Simulation summary

compound; symmetry; functional; top of the phonon spectrum by r2SCAN [cm⁻¹]; most imaginary phonon (negative, or 0 if there is none) by r2SCAN [cm⁻¹]; lowest optical phonon at Γ (negative if imaginary) by r2SCAN [cm⁻¹]; mean frequency of Sb's vibrations by r2SCAN [cm⁻¹]; root-mean-square displacement of Sb along one axis at 0 K by r2SCAN [Å]; mean force constant of Sb by r2SCAN [N/m]
RhSbTh; F-43m; r²SCAN+rVV10, harmonic; 168; 0; 121; 129; 0.0345; 127
half-Heusler PtSbSc; F-43m; r²SCAN+rVV10, harmonic; 271; 0; 157; 148; 0.0325; 170